Relaxed structures from a DFT study of Cd on Ga's site at the As core of the 90° Shockley partial in GaAs (F-43m)

They can include metastable forms and reference structures, such as a clean host or a free molecule. Learned potentials proposed many of the starting structures, and made any amorphous part.

The defect in the dipole's cell (As288CdGa287, net moment 1 μB), relaxed in r2SCAN:
576
Lattice="19.6274 -19.6999 0.0151 21.968 19.6999 -0.0305 0 0 16.0337" pbc="T T T"
Ga 22.721 -15.989 0.01
As 15.676 -13.532 0.009
As 22.623 -13.534 0.007
Ga 17.995 -12.711 0.01
As 17.964 -10.253 0.008
As 10.989 -10.232 0.021
As 24.88 -10.233 0.001
Ga 20.283 -9.439 0.006
As 20.313 -6.985 0.007
As 27.203 -6.986 0.002
Ga 22.629 -6.167 0.004
Ga 29.504 -6.185 0.019
Ga 8.597 -6.117 0.016
Ga 15.704 -6.14 0.002
As 8.505 -3.657 0.017
As 15.826 -3.684 -0.002
As 22.735 -3.72 0.002
As 29.548 -3.731 0.011
Ga 3.81 -2.864 0.012
Ga 18.187 -2.871 0.003
Ga 25.038 -2.876 -0.005
As 18.521 -0.427 0.002
Ga 1.108 0.422 0.014
As 35.438 2.827 0.002
As 21.151 2.867 -0.002
As 14.357 2.997 -0.005
Ga 16.646 3.747 0
Ga 23.491 3.7 -0.004
Ga 37.747 3.71 -0.014
As 30.626 6.149 0.03
As 16.714 6.182 0.007
As 23.591 6.16 -0.002
Ga 19.011 6.988 -0.001
Ga 25.919 6.985 0.002
Ga 32.95 6.984 -0.001
As 12.136 9.408 -0.01
As 19.027 9.435 0.002
As 25.947 9.448 -0.002
Ga 14.432 10.204 0.027
Ga 21.325 10.264 -0.007
Ga 28.274 10.265 0.009
As 21.283 12.72 -0.011
As 28.247 12.731 -0.007
Ga 16.688 13.462 -0.011
Ga 23.583 13.547 -0.014
As 23.474 16.004 -0.024
Ga 18.847 16.799 -0.022
As 3.455 -0.412 0.069
Ga 7.901 0.416 0.064
Ga 30.585 3.673 0.087
As 14.405 12.641 0.069
Ga 31.859 -3.013 0.209
Ga 13.891 0.616 0.259
As 32.416 -0.623 0.716
Ga 11.632 0.614 1.32
As 34.715 -0.619 1.731
Ga 12.177 -6.054 1.946
As 12.236 -3.569 1.858
Ga 24.296 0.407 1.925
As 10.968 2.933 1.901
Ga 8.703 7.015 1.949
As 16.98 -16.815 2.008
Ga 19.283 -15.981 2.013
As 19.168 -13.531 2.011
As 26.045 -13.502 1.991
Ga 14.466 -12.746 2.016
Ga 21.473 -12.71 2.01
As 14.465 -10.262 2.009
As 21.439 -10.258 2.008
As 28.307 -10.256 1.991
Ga 30.617 -9.506 2.002
Ga 9.817 -9.385 2.03
Ga 16.798 -9.435 2.015
Ga 23.741 -9.429 2.009
As 30.604 -7.081 2.007
As 16.837 -6.967 2.02
As 23.77 -6.981 2.006
As 9.828 -6.893 2.017
Ga 19.174 -6.156 2.014
Ga 26.076 -6.164 2.004
As 5.023 -3.667 2.024
As 19.297 -3.696 2.02
As 26.167 -3.715 1.993
Ga 35.098 -3.037 2.003
Ga 21.635 -2.862 2.005
Ga 28.48 -2.925 2.039
Ga 14.677 -2.818 1.982
As 28.802 -0.504 2.003
As 21.939 -0.413 2.001
Ga 17.489 0.417 2.029
Ga 39.276 0.434 1.968
As 4.236 2.877 1.999
As 17.72 2.87 2.005
As 24.654 2.863 1.985
Ga 34.134 3.568 2.007
Ga 20.03 3.695 2.003
Ga 27.029 3.707 1.99
Ga 6.489 3.761 1.962
Ga 13.214 3.819 1.975
As 34.1 6.075 1.992
As 13.273 6.235 2.004
As 20.135 6.152 2.003
As 27.083 6.174 2.017
Ga 15.58 6.981 2.011
Ga 22.445 6.985 2.001
Ga 29.437 6.956 2.04
As 15.585 9.415 2.025
As 22.476 9.445 2
As 29.464 9.443 2.015
Ga 17.875 10.238 2.007
Ga 24.788 10.278 2.001
As 17.834 12.686 2.004
As 24.76 12.739 1.994
Ga 20.118 13.523 1.994
Ga 27.079 13.571 2
As 20.006 15.978 1.981
Ga 22.285 16.819 1.978
As 21.966 19.276 1.981
Ga 32.888 -6.3 2.114
Ga 7.344 -2.797 2.062
As 15.191 -0.404 2.064
Ga 4.642 0.431 2.061
As 31.699 2.763 2.129
As 32.847 -3.87 2.234
As 7.028 -0.342 2.201
Ga 31.015 0.374 2.47
As 11.755 -0.365 3.654
Ga 11.178 -2.758 3.917
As 38.077 -0.429 3.908
Ga 27.66 0.381 3.909
Ga 35.687 0.414 3.867
Ga 9.858 3.807 3.931
As 9.847 6.235 3.946
As 20.438 -16.82 4.016
Ga 22.727 -15.987 4.019
As 15.675 -13.542 4.014
As 22.617 -13.54 4.014
Ga 17.996 -12.717 4.014
Ga 24.907 -12.717 4.009
As 10.98 -10.262 4.026
As 17.971 -10.259 4.014
As 24.865 -10.275 4.01
Ga 27.16 -9.477 4.001
Ga 13.302 -9.391 4.005
Ga 20.29 -9.439 4.012
As 20.328 -6.983 4.012
As 27.159 -7.048 4.007
As 13.322 -6.901 3.985
Ga 29.473 -6.349 4.022
Ga 22.642 -6.152 4.008
Ga 15.678 -6.114 4.022
Ga 8.671 -6.005 4.027
As 29.461 -3.944 4.014
As 36.237 -3.769 4.024
As 22.76 -3.698 4.004
As 15.772 -3.647 4.033
As 8.695 -3.496 4.03
Ga 3.785 -2.877 4.017
Ga 18.155 -2.854 4.021
Ga 25.079 -2.872 3.994
As 3.449 -0.421 4.017
As 25.342 -0.421 3.971
Ga 1.127 0.427 3.993
Ga 20.85 0.42 4.028
As 28.146 2.822 4.02
As 14.291 2.873 3.962
As 21.159 2.87 4.005
As 35.413 2.857 3.99
As 7.574 2.998 3.99
Ga 16.589 3.685 4.004
Ga 23.501 3.697 3.985
Ga 37.748 3.699 3.975
As 16.687 6.137 4.012
As 23.6 6.164 4.002
Ga 32.936 6.941 4.005
Ga 12.14 7.017 4.005
Ga 18.989 6.959 4.005
Ga 25.925 7.01 4.009
As 12.131 9.441 4.009
As 19.016 9.412 4.006
As 25.966 9.477 4.007
Ga 14.442 10.191 4.036
Ga 21.313 10.25 4.004
Ga 28.3 10.307 4.011
As 21.274 12.707 3.998
As 28.305 12.791 3.999
Ga 16.689 13.481 4.015
Ga 23.573 13.536 3.995
As 23.456 15.991 3.984
Ga 18.85 16.819 3.975
As 18.499 -0.409 4.077
Ga 14.056 0.407 4.055
Ga 30.564 3.602 4.125
As 30.595 6.095 4.07
As 14.424 12.619 4.073
Ga 31.662 -3.047 4.246
Ga 8.059 0.611 4.276
As 31.163 -0.645 4.796
Ga 10.313 0.607 5.34
As 28.859 -0.625 5.781
As 34.785 -0.482 5.92
Ga 39.248 0.422 5.923
As 10.943 2.926 5.912
As 16.958 -16.823 6.013
Ga 19.268 -15.993 6.018
As 19.159 -13.538 6.021
As 26.044 -13.501 6.026
Ga 14.504 -12.703 6.018
Ga 21.467 -12.719 6.021
As 21.432 -10.264 6.019
As 28.31 -10.261 6.005
As 14.483 -10.235 6.006
Ga 30.616 -9.494 6.035
Ga 9.815 -9.397 6.029
Ga 16.815 -9.424 6.015
Ga 23.734 -9.44 6.012
As 30.611 -7.07 6.045
As 16.853 -6.964 6.011
As 23.757 -6.992 6.015
As 9.826 -6.904 6.028
Ga 19.188 -6.152 6.014
Ga 26.064 -6.2 6.013
Ga 12.172 -6.058 6.009
As 26.128 -3.755 6.012
As 4.999 -3.695 6.014
As 19.314 -3.696 6.011
As 12.224 -3.568 6.006
Ga 28.431 -3.03 5.99
Ga 21.654 -2.864 6.01
Ga 35.081 -2.946 6.013
Ga 7.309 -2.819 6.014
As 21.977 -0.417 6.018
Ga 4.476 0.429 6.048
Ga 24.306 0.434 5.995
As 4.232 2.885 6.011
As 17.7 2.864 6.014
As 24.623 2.881 6.008
Ga 13.235 3.717 5.973
Ga 20.022 3.687 6.005
Ga 26.983 3.697 5.994
Ga 34.23 3.685 6.035
Ga 6.497 3.762 6.019
As 20.127 6.146 6.011
As 13.26 6.162 5.992
As 27.076 6.163 6.012
As 34.153 6.151 6.009
Ga 8.709 7.004 5.968
Ga 15.56 6.956 6.017
Ga 22.44 6.974 6.004
Ga 29.42 6.971 6.045
As 15.579 9.395 6.035
As 22.471 9.435 6.007
As 29.455 9.451 6.021
Ga 17.873 10.218 6.009
Ga 24.783 10.267 6.009
As 17.842 12.664 6.005
As 24.75 12.726 6.001
Ga 20.118 13.529 5.999
Ga 27.066 13.549 5.997
As 20.008 15.987 5.984
Ga 22.287 16.829 5.986
As 21.976 19.288 5.961
Ga 32.904 -6.299 6.09
Ga 14.636 -2.79 6.059
As 6.764 -0.404 6.098
Ga 17.322 0.421 6.075
As 31.908 2.818 6.148
As 32.874 -3.868 6.165
As 14.925 -0.339 6.2
Ga 32.558 0.434 6.466
As 10.192 -0.393 7.658
Ga 10.819 -2.786 7.917
As 25.506 -0.417 7.942
Ga 27.909 0.417 7.889
Ga 35.933 0.387 7.879
Ga 9.872 3.775 7.931
As 20.431 -16.821 8.024
Ga 22.721 -15.989 8.027
As 15.678 -13.531 8.026
As 22.623 -13.535 8.024
Ga 17.998 -12.708 8.027
Ga 24.905 -12.675 8.018
As 10.979 -10.253 8.037
As 17.969 -10.248 8.025
As 24.88 -10.234 8.018
Ga 13.312 -9.418 8.015
Ga 20.289 -9.431 8.024
Ga 27.185 -9.436 8.008
As 20.326 -6.973 8.024
As 27.204 -6.991 8.019
As 13.353 -6.944 7.992
Ga 29.511 -6.209 8.037
Ga 8.595 -6.12 8.033
Ga 15.702 -6.143 8.019
Ga 22.645 -6.148 8.021
As 29.567 -3.755 8.029
As 36.235 -3.799 7.997
As 8.503 -3.66 8.034
As 15.827 -3.686 8.015
As 22.766 -3.689 8.02
Ga 3.809 -2.864 8.028
Ga 18.189 -2.871 8.021
Ga 25.09 -2.859 8.013
As 18.527 -0.426 8.02
As 38.232 -0.437 7.962
Ga 1.107 0.422 8.031
Ga 20.856 0.421 8.006
As 35.445 2.824 8.018
As 7.626 2.887 8.001
As 21.146 2.87 8.015
As 28.184 2.86 7.983
As 14.355 2.998 8.012
Ga 16.645 3.749 8.016
Ga 23.482 3.704 8.012
Ga 37.753 3.711 8.003
As 30.599 6.106 8.044
As 9.841 6.205 7.966
As 16.712 6.183 8.023
As 23.586 6.162 8.015
Ga 12.143 6.972 7.996
Ga 19.007 6.989 8.015
Ga 25.917 6.975 8.019
Ga 32.936 6.955 8.014
As 12.14 9.397 8.005
As 19.025 9.436 8.019
As 25.947 9.44 8.015
Ga 14.437 10.194 8.04
Ga 21.322 10.264 8.01
Ga 28.272 10.26 8.026
As 21.281 12.72 8.005
As 28.246 12.728 8.01
Ga 16.693 13.459 8.004
Ga 23.581 13.552 8.003
As 23.472 16.007 7.992
Ga 18.853 16.798 7.992
As 3.455 -0.411 8.086
Ga 7.9 0.415 8.082
Ga 30.586 3.619 8.096
As 14.413 12.63 8.078
Ga 31.877 -3.028 8.222
Ga 13.887 0.617 8.273
As 32.447 -0.639 8.726
Ga 11.627 0.614 9.339
As 34.733 -0.625 9.758
As 12.234 -3.573 9.874
As 28.798 -0.476 9.941
As 10.967 2.934 9.919
As 16.982 -16.815 10.026
Ga 19.285 -15.981 10.03
As 19.17 -13.53 10.028
As 26.045 -13.503 10.008
Ga 14.467 -12.746 10.032
Ga 21.474 -12.709 10.026
As 14.465 -10.262 10.026
As 21.441 -10.256 10.025
As 28.308 -10.26 10.009
Ga 30.621 -9.52 10.017
Ga 9.815 -9.394 10.046
Ga 16.8 -9.434 10.031
Ga 23.743 -9.428 10.025
As 30.615 -7.099 10.019
As 16.841 -6.965 10.036
As 23.773 -6.977 10.024
As 9.826 -6.9 10.033
Ga 19.179 -6.152 10.03
Ga 26.08 -6.169 10.021
Ga 12.175 -6.058 9.962
As 5.022 -3.667 10.04
As 19.306 -3.692 10.035
As 26.172 -3.713 10.019
Ga 35.117 -3.044 10.018
Ga 21.647 -2.857 10.023
Ga 28.483 -2.935 10.03
Ga 14.674 -2.82 9.997
As 21.974 -0.41 10.005
Ga 17.483 0.419 10.04
Ga 24.341 0.423 9.965
Ga 39.276 0.434 9.985
As 4.236 2.877 10.016
As 17.718 2.872 10.022
As 24.642 2.872 10.009
Ga 34.148 3.57 10.021
Ga 20.028 3.699 10.022
Ga 27.018 3.665 10.025
Ga 6.489 3.76 9.98
Ga 13.214 3.818 9.993
As 27.088 6.14 10.018
As 34.099 6.073 10.011
As 13.273 6.234 10.024
As 20.131 6.154 10.02
Ga 8.703 7.012 9.966
Ga 15.579 6.98 10.03
Ga 22.441 6.985 10.021
As 15.585 9.414 10.044
As 22.474 9.445 10.017
As 29.461 9.432 10.03
Ga 17.874 10.237 10.025
Ga 24.785 10.281 10.012
As 17.834 12.685 10.022
As 24.758 12.741 10.008
Ga 20.118 13.523 10.012
Ga 27.077 13.571 10.015
As 20.007 15.978 9.998
Ga 22.284 16.82 9.996
As 21.966 19.277 9.998
Ga 32.899 -6.321 10.122
Ga 7.343 -2.797 10.079
As 15.185 -0.405 10.078
Ga 4.641 0.431 10.078
As 31.705 2.774 10.147
Ga 29.435 6.941 10.058
As 32.873 -3.896 10.234
As 7.028 -0.343 10.219
Ga 31.047 0.392 10.43
As 11.755 -0.366 11.672
Ga 11.178 -2.759 11.932
As 38.081 -0.43 11.927
Ga 27.679 0.372 11.92
Ga 35.694 0.413 11.896
Ga 9.857 3.808 11.95
As 20.438 -16.82 12.033
Ga 22.727 -15.987 12.036
As 15.675 -13.542 12.03
As 22.617 -13.539 12.031
Ga 17.997 -12.717 12.03
Ga 24.908 -12.716 12.026
As 10.98 -10.264 12.043
As 17.972 -10.258 12.03
As 24.866 -10.273 12.026
Ga 27.161 -9.475 12.017
Ga 13.302 -9.392 12.022
Ga 20.291 -9.438 12.029
As 20.33 -6.982 12.029
As 27.163 -7.045 12.024
As 13.321 -6.901 12.001
Ga 29.478 -6.35 12.021
Ga 22.644 -6.15 12.028
Ga 15.678 -6.114 12.037
Ga 8.671 -6.006 12.042
As 29.479 -3.944 12.003
As 36.239 -3.772 12.048
As 22.764 -3.697 12.024
As 15.771 -3.647 12.046
As 8.695 -3.496 12.046
Ga 3.784 -2.877 12.034
Ga 18.154 -2.854 12.033
Ga 25.083 -2.871 12.025
As 3.448 -0.421 12.034
As 25.358 -0.42 12.009
Ga 1.127 0.427 12.011
Ga 20.848 0.421 12.028
As 14.291 2.874 11.98
As 21.159 2.871 12.021
As 35.413 2.856 12.01
As 7.573 2.998 12.007
Ga 16.589 3.686 12.022
Ga 23.502 3.696 12.027
Ga 37.749 3.699 11.992
As 16.687 6.138 12.032
As 9.847 6.236 11.964
As 23.6 6.163 12.018
Ga 32.936 6.94 12.025
Ga 12.14 7.016 12.025
Ga 18.988 6.96 12.025
Ga 25.924 7.01 12.009
As 12.132 9.44 12.03
As 19.015 9.412 12.024
As 25.966 9.477 12.01
Ga 21.313 10.25 12.022
Ga 28.301 10.305 12.024
As 21.273 12.707 12.016
As 28.305 12.791 12.013
Ga 16.69 13.478 12.034
Ga 23.573 13.536 12.012
As 23.455 15.991 12.002
Ga 18.851 16.817 11.995
As 18.497 -0.409 12.081
Ga 14.056 0.407 12.072
As 28.145 2.818 12.053
Ga 30.558 3.601 12.149
As 30.594 6.094 12.089
Ga 14.442 10.191 12.056
As 14.425 12.618 12.095
Ga 31.693 -3.071 12.228
Ga 8.06 0.611 12.293
As 31.219 -0.668 12.703
Ga 10.313 0.607 13.357
As 28.974 -0.642 13.696
As 34.785 -0.481 13.945
Ga 39.248 0.422 13.943
As 10.943 2.927 13.93
As 16.957 -16.823 14.032
Ga 19.268 -15.993 14.035
As 19.159 -13.538 14.038
As 26.044 -13.5 14.043
Ga 14.503 -12.705 14.034
Ga 21.467 -12.718 14.037
As 21.432 -10.264 14.036
As 28.31 -10.257 14.022
As 14.483 -10.235 14.023
Ga 9.818 -9.39 14.045
Ga 16.813 -9.426 14.031
Ga 23.735 -9.437 14.028
As 16.851 -6.966 14.027
As 23.762 -6.99 14.032
As 9.828 -6.898 14.044
Ga 19.184 -6.154 14.03
Ga 26.069 -6.186 14.029
Ga 12.174 -6.055 14.024
As 5 -3.695 14.03
As 19.306 -3.7 14.025
As 26.141 -3.743 14.036
As 12.226 -3.566 14.022
Ga 28.449 -3.006 13.97
Ga 21.643 -2.867 14.026
Ga 35.076 -2.945 14.033
Ga 7.309 -2.819 14.031
As 21.947 -0.42 14.018
Ga 24.271 0.418 14.032
As 4.233 2.885 14.028
As 17.701 2.863 14.03
As 24.64 2.871 14.033
Ga 13.235 3.718 13.991
Ga 20.024 3.684 14.025
Ga 26.997 3.739 14.033
Ga 6.497 3.763 14.037
As 20.13 6.145 14.027
As 13.26 6.163 14.012
As 27.072 6.197 14.013
As 34.152 6.151 14.028
Ga 8.709 7.008 13.985
Ga 15.56 6.958 14.037
Ga 22.444 6.974 14.023
As 22.473 9.435 14.023
As 29.458 9.46 14.036
Ga 17.873 10.219 14.029
Ga 24.786 10.263 14.021
As 17.841 12.665 14.026
As 24.751 12.723 14.014
Ga 20.117 13.529 14.018
Ga 27.068 13.548 14.012
As 20.006 15.987 14.005
Ga 22.287 16.828 14.005
As 21.976 19.288 13.979
Ga 30.613 -9.482 14.05
As 30.605 -7.055 14.059
Ga 32.9 -6.292 14.109
Ga 14.637 -2.789 14.074
As 6.764 -0.404 14.114
Ga 4.477 0.429 14.064
Ga 17.324 0.421 14.087
Ga 34.22 3.682 14.051
Ga 29.423 6.982 14.064
As 15.578 9.398 14.057
As 32.866 -3.861 14.186
As 14.928 -0.339 14.215
As 31.896 2.821 14.17
Ga 32.542 0.43 14.45
As 10.193 -0.392 15.674
Cd 27.871 0.457 15.846
Ga 10.82 -2.784 15.933
Ga 35.93 0.393 15.899
Ga 9.872 3.777 15.948
As 20.431 -16.821 16.041
Ga 24.905 -12.673 16.035
Ga 13.319 -9.407 16.032
Ga 27.184 -9.43 16.025
As 13.356 -6.936 16.008
As 36.227 -3.796 16.019
As 25.393 -0.475 15.969
As 38.228 -0.436 15.981
Ga 20.847 0.419 16.02
As 7.627 2.888 16.018
As 28.217 3.001 16.008
As 9.841 6.208 15.983
Ga 12.141 6.98 16.013
